DFT results

RPBE//rev-vdW-DF2 gives a (0001) slab of Ru (space group P63/mmc, no. 194) (remark: not checked against measurements) a surface energy γ of 2.4 J/m².
PBEsol on rescaled r²SCAN geometries gives a free-standing (001) slab, 1.7 nm thick, of TiSi2 (space group Fddd, no. 70) (axes chosen so that a < b < c, 8-atomic-layer slab, ordered fluorine overlayer on the upper surface, coverage 5.1 atoms nm⁻², 300 K, current in the [100] direction) (remark: not checked against measurements) a ballistic electrical conductance per unit transverse length of 10.1 G₀/nm, a G_ballistic/A of 0.459 ×10¹⁵ S/m², a ballistic conductance per unit area relative to bulk of 0.683, a conductivity relative to bulk at the same constant relaxation time of 0.500 and a G_bal/G_bal,clean along the same crystal direction of 0.889.